Simulation summary

[transition-state theory on r2SCAN+rVV10] clean W(110) surface, reaction Hf(NMe2)4 → C8H23HfN4* + H* (by C-H scission; Hf(NMe2)4 = tetrakis(dimethylamido)hafnium) at a full inhibitor layer of 1,3-diisopropylimidazol-2-ylidene (bound by IiPr → C9H15N2* + ½ H2; 1.3 per nm²), cell footprint 1.48 nm², gas pressure set to 10 Pa (remark: not checked against measurements; with estimated vibrations): Arrhenius activation energy of the reaction from the adsorbed state (250 °C) = 0.45 eV, log10 of the prefactor of the reaction from the adsorbed state in s⁻¹ (250 °C) = 8.5, log10 of the rate constant of the reaction from the adsorbed state in s⁻¹ (250 °C) = 4.1, log10 of the reverse rate constant in s⁻¹ (250 °C) = -1.1, log10 of the reaction probability per collision (250 °C) = -5.4
[HSE06 on r2SCAN+rVV10 geometries] Ge-doped polar orthorhombic (Pca2_1) ZrO2 with Ge on 6.25% of cation sites, the dopants filling adjacent cation planes normal to the polar phase's c axis in turn, Zr30Ge2O64 cell at zero stress, most favorable ferroelectric switching path found without constraints in 32 formula units: calculated band gap (at the transition state) = 5.57 eV
[r2SCAN meta-GGA] Al3Lu (space group Pm-3m), Lu vacancy (remark: this method missed its lab check on diffusion in compounds): effective formation energy (stoichiometric crystal at 300 °C) = 1.31 eV
[PW6B95-D3(BJ)//ωB97X-D3(BJ)] pre-reactive complex for the protonolysis reaction InF3 + HCl → InClF2 + HF in the gas phase, singlet spin state (remark: not checked against measurements): enthalpy at 298 K relative to the separated reactants = -46.7 kJ/mol
[ωB97X-D3(BJ)] gas-phase insertion TS for MoO2Br2 + SiH2 → MoO2(SiH2Br)Br, step 2 of 2 on the singlet surface: Mo-Br distance (bond that the reaction breaks) = 2.90 Å, Mo-Br Mayer bond order (bond that the reaction breaks) = 0.33, Mo-Si distance (bond that the reaction forms) = 2.51 Å, Mo-Si Mayer bond order (bond that the reaction forms) = 0.90, Si-Br distance (bond that the reaction forms) = 2.27 Å, Si-Br Mayer bond order (bond that the reaction forms) = 0.97
[PBEsol ΔSCF on r2SCAN geometries] alpha-Al2O3, pair made of an O monovacancy and an O monovacancy, charge -2, atom: Al with 3 O at 1.92 to 2.16 Å and 1 Al at 2.40 Å, 1.3 Å from the defect (remark: such values missed their lab check, which had only other elements): core-level Al 2p binding-energy shift (relative to the perfect crystal) = -2.97 eV
[LAK + Boltzmann transport with a constant mean free path] AlHf3N (space group Cmcm), relaxed using the r2SCAN functional, a the shortest axis and b the longest (remark: the same calculation in r2SCAN missed its lab check; so anisotropic that a polycrystal's value can lie far from the mean): apparent carrier density from the size of the mean Hall coefficient at 295 K = 1.25 ×10²² cm⁻³, Hall mobility at 295 K per nm of mean free path = 3.23 cm²/(V s)
[r2SCAN meta-GGA] beta-Si3N4, interstitial Rh atom, spin-polarized, total moment 1 μB at charge state 0 and 0 μB at charge state -1 (remark: the carrier changes its orbital on the way; from an extrapolated curve; such barriers missed their lab check, and real ones can be far lower): classical capture barrier from the configuration-coordinate curves (hole capture at charge -1) = 1.06 eV
[r2SCAN meta-GGA] a-InGaZnO (In:Ga:Zn = 1:1:2), O atom (bonded to 2 In and 2 Zn at 1.91 to 2.20 Å), defect-free, melt-quenched sample 3 (remark: such values missed their lab check; a learned potential made the glass; the sign means little, as η is near 1): quadrupole coupling C_Q of ¹⁷O = -1.82 MHz, field-gradient asymmetry η = 0.94
[LDA on r2SCAN+rVV10 geometries] wurtzite ZnO (10-10) slab model (space group P63mc, 6 cation layers, no substrate), 2×1 cell, with 1 × (3 O replaced by 2 N) on each face per 34 Å² cell (remark: not checked against measurements): surface energy (mean of both faces, relative to the crystal and free NH3 and H2O at 0 K) = 3.06 J/m2, energy relative to the bulk wurtzite (P63mc) phase and free NH3 and H2O at 0 K = 535.1 meV per cation, energy change from the bare film (per 3 O replaced by 2 N, taking up NH3 and giving off H2O, negative if favorable) = 4.043 eV, magnitude of the difference between its faces' vacuum levels = 0.01 eV
[DD-r2SCAN] diamond-cubic Ge, interstitial Mn atom, minimum-energy configuration at every charge state: relaxation volume (charge +1, Fermi level at the valence band top) = 12.4 Å³, relaxation volume (charge +1, Fermi level at the conduction band bottom) = 20.2 Å³, slope of the formation energy with tensile biaxial strain in the (001) plane (charge +1, Fermi level at the valence band top) = -75 meV/%, slope of the formation energy with tensile strain under uniaxial stress along [110] (charge +1, Fermi level at the valence band top, minimum over orientations) = -45 meV/%, slope of the formation energy with tensile strain under uniaxial stress along [110] (charge +1, Fermi level at the valence band top, maximum over orientations) = -28 meV/%
[r2SCAN+rVV10] amorphous SiOₓ with x = 1.75 (modelled as Si40O70), reaction Si-O + NH3 → Si-NH2 + H-O of one molecule with one Si-O bond, at one 1.63 Å bond picked as typical, with the attacked Si bonded to 3 O and 1 Si, and the leaving O to 2 Si at an angle of 144° to the bond, in the product (remark: the glass is a bond-switching model; other bonds change too): Bader charge of the attacked Si = 2.39 e, Bader charge of the leaving O = -1.45 e, Bader charge of the molecule's N = -1.63 e, Bader charge of the transferred H = 0.64 e
[r2SCAN ΔSCF on r2SCAN+rVV10 geometries] pristine monoclinic HfO2(-111), C atom (bonded to 3 H and C; 1.9 Å above the adsorbate-free surface's top heavy atom; one of 2 alike) of intact adsorbed AlEt3, surface concentration Γ = 0.76 nm⁻² (remark: its lab check passed, but had no case like this): core-level C 1s binding energy (from the vacuum level of the adsorbate-free surface, calibrated to one measured line) = 289.71 eV
[rev-vdW-DF2 with spin-orbit coupling] a parallel bilayer of WS2 in AbA BcB stacking, under a vertical pressure of 8 GPa, sites lettered from the bottom, anions in capitals (remark: not checked against measurements): splitting of the top two valence bands at K = 180 meV, mean electrostatic potential at the upper layer's atoms minus the lower's = -145.6 mV
[r2SCAN+rVV10] m-ZrO2 (001) slab in vacuum (P21/c, 8 cation layers), with 2 adsorbed H2O per face in a 27 Å² surface unit cell (remark: not checked against measurements): effective coordination number in cation layer 1 (counted from the surface, mean of both faces) = 6.6, effective coordination number in cation layer 2 (counted from the surface, mean of both faces) = 6.7, effective coordination number in cation layer 3 (counted from the surface, mean of both faces) = 6.7, effective coordination number in cation layer 4 (counted from the surface, mean of both faces) = 6.7
[scalar-relativistic r2SCAN] isolated system of one neutral helium atom and one neutral argon atom, in the lowest electronic state located: highest occupied orbital energy (0.6 Å apart) = -3.52 eV, highest occupied orbital energy (0.7 Å apart) = -3.19 eV, highest occupied orbital energy (0.8 Å apart) = -2.91 eV, highest occupied orbital energy (0.9 Å apart) = -2.24 eV, highest occupied orbital energy (1 Å apart) = -2.85 eV, highest occupied orbital energy (1.1 Å apart) = -3.85 eV
[DFT-LDA] layered hexagonal (held flat) Ga0.75Sc0.25N with Y on 4.17% of the cation sites, stress-free, one quasi-random Ga34Sc12Y2N48 cell (remark: not checked against measurements): lattice constant a = 3.417 Å, lattice constant c = 4.534 Å
[r2SCAN+rVV10] otherwise clean GaN(10-10), with one Al atom in the nearest like top site that isn't bonded to the site, reaction H* + H* → H2(g) (recombinative desorption) at two bonded surface atoms (Ga-H and N-H), 1.32 nm² surface cell: Bader charge of the reacting Ga atom at the transition state = 1.64 e, Bader charge of the reacting N atom at the transition state = -1.60 e
[HSE06 on r2SCAN geometries] InP:Ge (F-43m, N_Ge = 7.3×10²⁰ cm⁻³, 3.7% of In sites), neutral dopants in a periodic supercell, lattice constants fixed at the undoped r2SCAN+rVV10 values, without SOC (remark: not checked against measurements): calculated band gap of the undoped host = 1.406 eV
[HSE06 hybrid DFT] P21/c Hf0.5Zr0.5O2 with 12.5% of the cations replaced by Nd, charge-balanced by O vacancies at 3.12% site concentration, stress-free, Hf14Zr14Nd4O62 SQS supercell, one configuration (remark: not checked against measurements): mean optical permittivity = 4.30
[optB88-vdW//rev-vdW-DF2] N2 on the (110) surface of molybdenum (remark: the same calculation in rev-vdW-DF2 missed its lab check): adsorption energy (negative if bound) = -1.50 eV, formation energy (against NH3(g) and H2(g)) = 0.05 eV
[r2SCAN meta-GGA] Ge on Ga's site with added H near the interface of amorphous Al2O3 on amorphous InGa3Zn2O8, 2.1 Å into the amorphous InGa3Zn2O8 from interface 1 (remark: one site in one model; includes a wider rearrangement of the stack; not checked against measurements): passivation reaction energy (negative if exothermic) exchanging atoms with H2 molecules (Fermi level at mid-gap of amorphous InGa3Zn2O8) = -1.29 eV
[B2GP-PLYP-D3(BJ)//ωB97X-D3(BJ)] the gas-phase dissociative ionization e⁻ + RuHF → RuH + F⁺ + 2 e⁻ (remark: not checked against measurements; a ground state's spin is unsure): thermochemical threshold energy at 0 K = 21.74 eV
[r2SCAN meta-GGA] InGaZnO4 in the amorphous state, O atom (bonded to 1 In and 3 Zn; 3.94 Å from the defect) at an O vacancy holding two H (charge 0; as two H on metals; the missing O was bonded to 1 In, 1 Ga and 1 Zn; nearest metals Ga at 1.8 Å, Zn at 2.2 Å, In at 2.3 Å, Zn at 2.8 Å and Ga at 3.6 Å) (remark: such values missed their lab check; a learned potential made the glass; includes a lasting rearrangement of the glass): quadrupole coupling C_Q of ¹⁷O = 1.62 MHz, field-gradient asymmetry η = 0.73